Formula & Symmetry & Method & Volume [Å³/atom] \\
\hline
AgZnSbO4 & I-4 & OFR2 & 16 \\